DFT results

1. rhombohedral Bi₂Se₃ in R3̄m, Pᵢ center: r²SCAN+rVV10 distance between P and its nearest neighbor Se in the +5 charge state 2.21 angstrom, distance between P and its nearest neighbor Se in the +3 charge state 2.31 angstrom, distance between P and its nearest neighbor Se in the +1 charge state 2.30 angstrom, distance between P and its nearest neighbor Se in the -1 charge state 2.22 angstrom